We ran SCAN+rVV10 on neutral H in an interstitial position in Rb2PdSSe (Cmc21) (30-atom supercell) and found that its total magnetic moment per cell is 1 μ_B and its largest atomic spin magnetic moment is 0.246 μ_B. When a neutral Sb monovacancy (site 3 of 3) in Ga6AlSb7 (R3) (28-atom supercell) is calculated with GGA-PBEsol (remark: doubtful), the total magnetic moment per cell is 0.204 μ_B and the largest atomic spin magnetic moment is 0.014 μ_B. We ran LDA on Fe substituting for Cu in stannite-type Cu2CdSnS4 (1-in-8 replacement) and found that its total magnetic moment per cell is 3.075 μ_B and its largest atomic spin magnetic moment is 2.732 μ_B. We ran r²SCAN on Mg substituting for Bi in SrBi2O6 (P-31m) (1 in 6) and found that its total magnetic moment per cell is 3 μ_B and its largest atomic spin magnetic moment is 0.470 μ_B.